DFT results

[PET-OMat-S (machine-learned potential)] Hf2Zr2TaNb3Sn4 [C2] (remark: doubtful: the cell and its end members may not have kept one structure): enthalpy of mixing ΔH_mix from the I4mm end members HfZrNb₂Sn₂ and HfZrTa₂Sn₂ = -0.319 meV/atom